Simulation summary

* Li31ZnO(CN2)15(OH) (Cm): r2SCAN+rVV10 bulk modulus 52 GPa
* RuOs3P8 (P2/m): r2SCAN bulk modulus 217 GPa
* MoO3 (P63): r2SCAN+U bulk modulus 44 GPa
* Rb3TlCu2Nb2O2Te6 (P-1): r2SCAN bulk modulus 14 GPa
* CsCuHfSe3 (Cmcm): r2SCAN bulk modulus 38 GPa
* TlIn2F7 (Imm2): r2SCAN+rVV10 bulk modulus 43 GPa
* Ta2Se (P4/nmm): r2SCAN bulk modulus 65 GPa
* NiCu3Al4 (R-3m): r2SCAN bulk modulus 148 GPa